Calculated properties

HfF4 (P42/m) by r²SCAN => single-axis rms displacement u_rms (Hf, 0 K) 0.027 angstrom, single-axis rms displacement u_rms (F, 0 K) 0.058 angstrom